Computed values

| formula | symmetry | functional | remark | formation energy from the elements [eV atom⁻¹] | expt. |
|---|---|---|---|---|---|
| RhCuAl2 | P4mm | PBE | - | -0.49 | - |
| rock-salt GeC | Fm-3m | r²SCAN+D3(BJ) | - | 1.20 | - |
| PbSiCSn | R3m | r²SCAN+rVV10 | - | 0.18 | - |
| Ca2AlNbO6 | P4/mmm | PW91 | doubtful: it includes the strain energy of another functional's geometry | -2.96 | - |
| HfZrTi2Si4 | Pm | LDA | doubtful: it includes the strain energy of another functional's geometry | -0.87 | - |
| CuAlOS | R3m | PBEsol | - | -1.08 | - |
| TiRhAl2 | I4/mmm | LDA | doubtful: it includes the strain energy of another functional's geometry | -0.59 | - |
| Li6CuCrF12 | R-3 | PBE+U | - | -2.89 | - |
| MoNi2 | I4/mmm | LDA | doubtful: it includes the strain energy of another functional's geometry | -0.01 | - |
| NiAgCu2 | P2/m | PET-OMat-S (machine-learned potential) | - | 0.14 | - |
| WGeSi | P4mm | LDA | - | -0.19 | - |
| 18R-ZnS | - | PET-OMat-S (machine-learned potential) | - | -0.82 | ZnS (F-43m): formation enthalpy -205.98 kJ/mol, or -1.0674 eV/atom (298 K, more stable of two crystalline forms) |
| MgZnO2 | R3m | PBE+D4 | - | -2.03 | - |
| ScTiSO6 | P312 | PBE | - | -2.10 | - |
| Be3CdO4 | I-42m | r²SCAN | - | -2.31 | - |
| cubic TiO2 | Fm-3m | PBEsol | - | -2.86 | TiO2 (phase not stated): formation enthalpy -938.7 kJ/mol (298 K) |